Q: What does DFT-PBEsol give for MnGa3 intermetallic in P42/mnm, #136?
A: The density of states within about 0.4 eV of the Fermi level is 0.378 states/eV per atom, the spin polarisation near the Fermi level is 20.96 % and the largest spin moment on one atom is 0.951 μB.

Q: What does DFT (LDA) give for Ca substituting for Mo in MoAs2 in C2/m (8.33% Ca)?
A: The density of states within about 0.4 eV of the Fermi level is 0.408 states/eV per atom.